Computed values

We ran r2SCAN on AlIn2Ir2NiZr3 (space group Amm2) and found that its modulus of elasticity in shear is 61.6 GPa, its Young modulus is 163 GPa, its Poisson coefficient is 0.32, its density is 10 g/cm^3, its bulk modulus is 149 GPa and its universal anisotropy is 2.0.
When KCa2(HPO4)(H2PO4)3·2H2O (space group P1) is calculated with r2SCAN, the modulus of elasticity in shear is 19.0 GPa, the Young modulus is 50.0 GPa, the Poisson coefficient is 0.31, the density is 2.37 g/cm^3, the bulk modulus is 43.8 GPa and the universal anisotropy is 1.6.
We ran r2SCAN on YCuS2 (space group P2/m) and found that its modulus of elasticity in shear is 36.3 GPa, its Young modulus is 93.1 GPa, its Poisson coefficient is 0.28, its density is 4.40 g/cm^3, its bulk modulus is 69.8 GPa and its universal anisotropy is 0.86.
When TiS2O6 (space group P21/c) is calculated with r²SCAN+U, the modulus of elasticity in shear is 28.7 GPa, the Young modulus is 71.1 GPa, the Poisson coefficient is 0.24, the density is 2.90 g/cm^3, the bulk modulus is 27.1 GPa and the universal anisotropy is 7.4.
When Ni3Mg2Sb (space group R-3m) is calculated with r2SCAN, the modulus of elasticity in shear is 60.5 GPa, the Young modulus is 155 GPa, the Poisson coefficient is 0.28, the density is 6.42 g/cm^3, the bulk modulus is 118 GPa and the universal anisotropy is 0.37.
When SbCl3F2 (space group I-4) is calculated with r²SCAN+rVV10, the modulus of elasticity in shear is 5.2 GPa, the Young modulus is 13.4 GPa, the Poisson coefficient is 0.30, the density is 3.09 g/cm^3, the bulk modulus is 11.1 GPa and the universal anisotropy is 3.0.
When Al2Au3Cu3 (space group Pmmm) is calculated with r2SCAN, the modulus of elasticity in shear is 31.2 GPa, the Young modulus is 87.7 GPa, the Poisson coefficient is 0.40, the density is 12 g/cm^3, the bulk modulus is 152 GPa and the universal anisotropy is 9.3.
When AgLaCa2Se4 (space group P2/m) is calculated with r²SCAN+rVV10, the modulus of elasticity in shear is 27.6 GPa, the Young modulus is 71.4 GPa, the Poisson coefficient is 0.29, the density is 5.11 g/cm^3, the bulk modulus is 56.9 GPa and the universal anisotropy is 0.36.
We ran r2SCAN on Fe4VNb (space group F-43m) and found that its modulus of elasticity in shear is 82.1 GPa, its Young modulus is 206 GPa, its Poisson coefficient is 0.26, its density is 7.81 g/cm^3, its bulk modulus is 142 GPa and its universal anisotropy is 1.6.
We ran r2SCAN on Pd8Au2Te (space group C2/m) and found that its modulus of elasticity in shear is 33.5 GPa, its Young modulus is 94.0 GPa, its Poisson coefficient is 0.40, its density is 13 g/cm^3, its bulk modulus is 164 GPa and its universal anisotropy is 3.4.
We ran r²SCAN+U on Mg6MnO8 (space group Fm-3m) and found that its modulus of elasticity in shear is 114 GPa, its Young modulus is 274 GPa, its Poisson coefficient is 0.20, its density is 3.73 g/cm^3, its bulk modulus is 152 GPa and its universal anisotropy is 0.08.
We ran r²SCAN+rVV10 on Bi3ScS6 (space group P21/m) and found that its modulus of elasticity in shear is 11.6 GPa, its Young modulus is 32.1 GPa, its Poisson coefficient is 0.38, its density is 5.95 g/cm^3, its bulk modulus is 45.3 GPa and its universal anisotropy is 6.4.